compound	space group	case	method	remark	result
a-In–Ga–Zn–O with cation ratio In:Ga:Zn = 2:1:1	-	In atom (bonded to 6 O; 3.70 Å from the defect) at interstitial H (charge -1; as H on metal; nearest metals In at 1.8 Å, In at 2.7 Å, Zn at 2.8 Å, Zn at 2.9 Å and Zn at 3.5 Å)	LAK on r2SCAN geometries	such values missed their lab check, which had only other elements; a learned potential made the glass; usually not the lowest form at this charge	C_Q (e²qQ/h) of ¹¹⁵In -47 MHz
Ga-Zn-O in the amorphous phase (Ga:Zn at. ratio 1:1)	-	Ga atom (bonded to 5 O; 3.86 Å from the defect) at an O vacancy (charge 0; the missing O was bonded to 1 Ga and 3 Zn; nearest metals Zn at 1.4 Å, Zn at 1.8 Å, Zn at 2.1 Å, Ga at 2.2 Å and Ga at 3.5 Å)	HSE06 on r2SCAN geometries	such values missed their lab check; a learned potential made the glass	C_Q (e²qQ/h) of ⁷¹Ga -22.7 MHz
Al(OH)2(H2O)–OAl(OH)2(H2O) + H3O⁺(aq) (Al–O acid hydrolysis, Al2O3 cluster model)	-	hydrolysis in 1 M etchant with 3 extra explicit solvent waters	ωB97M-V/SMD//B3LYP-D4	this method missed its lab check; includes the metal's uptake of water; the metal may hold too few waters; forms with a further bridge, which can be much lower, were left out	ΔE_elec of the product complex vs. separated reactants -113.9 kJ mol⁻¹
near-interfacial O_i defect in an a-SiO2/a-InGaZnO4 stack	-	site 4.7 Å deep on the a-InGaZnO4 side of interface 1, coordination 1 Ga + 1 In + 1 O for q = +2, 2 Ga + 2 In for q = -2	HISS	one site in one model; a metastable level in HSE06; the glass itself may hold the carrier; includes a wider rearrangement of the stack; the defect moves or rebonds away from this site; not converged with the cell's size; the same calculation in HSE06 missed its lab check	trap energy E_T − E_V for the 0/-1 transition, with respect to the a-InGaZnO4 valence band 3.23 eV
IGZO	P2/m	pair made of a missing Ga atom and a Zn antisite on the Ga site, ordered cation arrangement, net magnetization 4 μB (q = +2), 3 μB (q = +1)	HISS	the same atoms are lower as another defect; such values missed their lab check	free-to-bound emission linewidth at 0 K (electron capture in charge state +2) 0.45 eV
molybdenum	Im-3m	Si adatom on the (110) surface, unreconstructed vicinal (5 4 -1) surface, steps along [1-11], terrace width 11.5 Å, one Si atom per 8.1 Å of step length	RPBE on rescaled PBEsol geometries	the same calculation in r2SCAN+rVV10 missed its lab check	energetic preference for the best step site over the best terrace site (positive for accumulation at steps) 0.69 eV; change in step energy per unit length on moving Si from the terrace to the step -83 meV/Å; log10 of the step-to-terrace site occupancy ratio (most stable site of each, dilute Boltzmann estimate at 25 °C) 11.6; log10 of the step-to-terrace site occupancy ratio (most stable site of each, dilute Boltzmann estimate at 200 °C) 7.3; log10 of the step-to-terrace site occupancy ratio (most stable site of each, dilute Boltzmann estimate at 400 °C) 5.1
aluminum arsenide	F-43m	substitutional In on the Al site at the Al-core 30° Shockley partial, Burgers vector 1/6⟨112⟩, line along ⟨110⟩, glide plane (111), core structure: glide set, with its core atoms paired along the line, one defect per 16.1 Å of line	HSE06 on r2SCAN geometries	the same calculation in r2SCAN missed its lab check in Si	segregation energy to the dislocation with E_F at VBM + 0.86 eV, sign chosen so that positive means attraction 0.23 eV; segregation energy to the dislocation with E_F at VBM + 1.83 eV, sign chosen so that positive means attraction 0.18 eV
aluminum nitride	-	pair made of an interstitial H atom and a Li-on-Al substitution, charge 0, spin 1/2, about Cs symmetry, nucleus: Al with 4 N at 1.88 to 1.90 Å, 4.63 Å from the atom with the most spin, mean of 2 alike	r2SCAN on HSE06 geometries	the isotropic part lacks core polarization	isotropic ²⁷Al HFCC -0.53 MHz; axial part b of the aluminum-27 hyperfine interaction (A∥ = A_iso + 2b) 1.30 MHz